{"compound": "dimerized Ge(100) (2×1) with a single H chemisorbed on every dimer atom", "system": "recoil ejection of Ge from the surface, out-of-plane outward kick to Ge, recoil energy 10.96 eV, surface bonds 4 Ge-Ge, 2.72 Å below the highest atom, 1.28 nm² cell, T 0 K, one MD run", "method": "r2SCAN molecular dynamics", "restoring force on the germanium atom at t = 90.62 fs [eV/Å]": 1.56, "restoring force on the germanium atom at t = 108.22 fs [eV/Å]": 1.50, "restoring force on the germanium atom at t = 130.22 fs [eV/Å]": 1.28, "restoring force on the germanium atom at t = 154.42 fs [eV/Å]": 0.91, "restoring force on the germanium atom at t = 185.22 fs [eV/Å]": 0.72, "restoring force on the germanium atom at t = 222.62 fs [eV/Å]": 0.46}